## diamond cubic Si (Fd-3m), Fe on Si's site, charge 0, spin 2, about Cs symmetry, nucleus: Si with 3 Si at 2.34 to 2.36 Å and 1 Fe at 2.44 Å, 2.44 Å from the atom with the most spin
r2SCAN on HSE06 geometries results
remark: rough, as it's sensitive to the k-mesh; the isotropic part lacks core polarization
A_iso(²⁹Si): 10.4 MHz
b(²⁹Si) (A∥ = a + 2b): 1.88 MHz